{"formula": "hexagonal zirconium vanadium boride ZrVB4", "sg": "P6/mmm, hexagonal", "xc": "revTPSS", "optical reflectance for 589 nm light [%]": 50.67, "refractive index at 589 nm": 2.705, "k (589 nm)": 2.865, "refractive index at 193 nm": 2.331, "k (193 nm)": 1.756}
{"formula": "orthorhombic vanadium silver sulfide V2AgS4", "sg": "Imm2, orthorhombic", "xc": "r2SCAN meta-GGA", "optical reflectance for 589 nm light [%]": 47.20, "refractive index at 589 nm": 3.323, "k (589 nm)": 2.547, "refractive index at 193 nm": 1.342, "k (193 nm)": 1.711}
{"formula": "rhombohedral intermetallic Y2AlIr3", "sg": "R-3m, rhombohedral", "xc": "GGA-PBEsol", "optical reflectance for 589 nm light [%]": 53.17, "refractive index at 589 nm": 3.480, "k (589 nm)": 3.107, "refractive index at 193 nm": 1.501, "k (193 nm)": 1.863}